Computed values

## amorphous Ga-Zn mixed oxide with a molar Ga-to-Zn ratio of 1:2, O atom (bonded to 1 Ga and 3 Zn; 2.61 Å from the defect) at an O vacancy holding one H (charge +1; as H on metal; the missing O was bonded to 1 Ga and 3 Zn; nearest metals Ga at 1.8 Å, Zn at 1.9 Å, Zn at 2.4 Å, Zn at 3.0 Å and Zn at 3.2 Å)
HSE06 on r2SCAN geometries results
remark: such values missed their lab check; a learned potential made the glass
oxygen-17 quadrupolar coupling C_Q: -2.49 MHz

## amorphous InGaZnO4 generated with a cooling rate of 3 K/ps, O atom (bonded to 2 Ga and 1 Zn; 2.99 Å from the defect) at interstitial H (charge -1; as a hydroxyl; nearest metals Ga at 2.4 Å, Zn at 2.5 Å, Ga at 2.5 Å, Zn at 2.7 Å and Zn at 2.8 Å)
LAK on r2SCAN geometries results
remark: such values missed their lab check; a learned potential made the glass; it may ionize in a larger cell; metals trap two of the electrons, and in HSE06 such forms are almost never as stable as charge +1; includes a lasting rearrangement of the glass
oxygen-17 quadrupolar coupling C_Q: 5.00 MHz

## In-Ga-Zn oxide (amorphous, 1:3:6 metal atomic ratio), O atom (bonded to 4 Zn; 3.04 Å from the defect) at an O vacancy holding two H (charge +2; as one H on metal and a hydroxyl; the missing O was bonded to 1 In, 1 Ga and 2 Zn; nearest metals Ga at 1.9 Å, Zn at 2.0 Å, Zn at 2.2 Å, In at 3.1 Å and Ga at 3.5 Å)
r2SCAN meta-GGA results
remark: such values missed their lab check; a learned potential made the glass
oxygen-17 quadrupolar coupling C_Q: 1.70 MHz
electric field gradient asymmetry parameter: 0.08

## In-Ga-Zn oxide (amorphous, 5:1:6 metal atomic ratio), O atom (bonded to 1 In and 3 Zn; 2.92 Å from the defect) at an O vacancy holding one H (charge +1; as H on metal; the missing O was bonded to 2 In and 2 Zn; nearest metals Zn at 2.0 Å, In at 2.3 Å, Zn at 2.4 Å, In at 2.5 Å and Zn at 2.9 Å)
r2SCAN meta-GGA results
remark: such values missed their lab check; a learned potential made the glass
oxygen-17 quadrupolar coupling C_Q: 1.55 MHz
electric field gradient asymmetry parameter: 0.64

## amorphous In-Ga mixed oxide with a molar In-to-Ga ratio of 1:1, O atom (bonded to 2 In and 1 Ga; 2.60 Å from the defect) at an O vacancy holding one H (charge +1; as H on metal; the missing O was bonded to 2 In and 2 Ga; nearest metals In at 2.2 Å, Ga at 2.4 Å, Ga at 2.4 Å, In at 2.8 Å and Ga at 3.4 Å)
HSE06 on r2SCAN geometries results
remark: such values missed their lab check; a learned potential made the glass
oxygen-17 quadrupolar coupling C_Q: 5.92 MHz

## amorphous In-Ga-Zn oxide (In:Ga:Zn = 4:2:3), O atom (bonded to 2 In and 1 Zn; 3.22 Å from the defect) at interstitial H (charge -1; as H on metal; nearest metals In at 1.9 Å, In at 1.9 Å, Ga at 2.8 Å, Ga at 2.9 Å and In at 3.2 Å)
r2SCAN meta-GGA results
remark: such values missed their lab check; a learned potential made the glass; usually not the lowest form at this charge
oxygen-17 quadrupolar coupling C_Q: 3.61 MHz
electric field gradient asymmetry parameter: 0.60

## In-Ga-Zn oxide (amorphous, 2:1:2 metal atomic ratio), O atom (bonded to 1 In and 3 Ga; 2.95 Å from the defect) at an O vacancy (charge 0; the missing O was bonded to 1 In, 1 Ga and 1 Zn; nearest metals Ga at 1.6 Å, Zn at 1.6 Å, In at 2.0 Å, In at 3.5 Å and Ga at 3.6 Å)
LAK on r2SCAN geometries results
remark: such values missed their lab check; a learned potential made the glass
oxygen-17 quadrupolar coupling C_Q: -2.25 MHz

## amorphous In-Zn mixed oxide with a molar In-to-Zn ratio of 1:3, O atom (bonded to 3 In and 1 Zn; 3.79 Å from the defect) at interstitial H (charge +1; as a hydroxyl; nearest metals Zn at 2.3 Å, In at 2.7 Å, Zn at 2.7 Å, Zn at 2.8 Å and In at 2.8 Å)
HSE06 on r2SCAN geometries results
remark: such values missed their lab check; a learned potential made the glass
oxygen-17 quadrupolar coupling C_Q: 4.51 MHz

## amorphous In-Ga-Zn oxide (In:Ga:Zn = 1:1:4), O atom (bonded to 4 Zn; 3.14 Å from the defect) at an O vacancy holding one H (charge -1; as H on metal; the missing O was bonded to 4 Zn; nearest metals Zn at 1.5 Å, Zn at 1.7 Å, In at 2.1 Å, Zn at 2.7 Å and Zn at 3.3 Å)
HSE06 on r2SCAN geometries results
remark: such values missed their lab check; a learned potential made the glass; it may ionize in a larger cell; metals trap two of the electrons, and in HSE06 such forms are almost never as stable as charge +1
oxygen-17 quadrupolar coupling C_Q: -2.44 MHz

## amorphous In-Ga mixed oxide with a molar In-to-Ga ratio of 2:1, O atom (bonded to 4 In; 2.94 Å from the defect) at an O vacancy holding two H (charge 0; as two H on metals; the missing O was bonded to 4 In; nearest metals In at 2.1 Å, In at 2.2 Å, In at 2.6 Å, In at 2.6 Å and In at 3.5 Å)
HSE06 on r2SCAN geometries results
remark: such values missed their lab check; a learned potential made the glass
oxygen-17 quadrupolar coupling C_Q: -1.58 MHz

## In-Ga-Zn oxide (amorphous, 4:1:1 metal atomic ratio), O atom (bonded to 3 In and 1 Zn; 3.70 Å from the defect) at an O vacancy holding one H (charge -1; as H on metal; the missing O was bonded to 3 In and 1 Zn; nearest metals Zn at 1.6 Å, In at 2.1 Å, In at 2.2 Å, In at 3.6 Å and In at 3.7 Å)
LAK on r2SCAN geometries results
remark: such values missed their lab check; a learned potential made the glass; it may ionize in a larger cell; metals trap two of the electrons, and in HSE06 such forms are almost never as stable as charge +1; includes a lasting rearrangement of the glass
oxygen-17 quadrupolar coupling C_Q: -2.95 MHz

## amorphous In2O3, O atom (bonded to 3 In; 2.77 Å from the defect) at an O vacancy holding two H (charge 0; as two H on metals; the missing O was bonded to 4 In; nearest metals In at 2.1 Å, In at 2.4 Å, In at 2.7 Å, In at 2.8 Å and In at 3.5 Å)
LAK on r2SCAN geometries results
remark: such values missed their lab check; a learned potential made the glass; includes a lasting rearrangement of the glass
oxygen-17 quadrupolar coupling C_Q: 3.94 MHz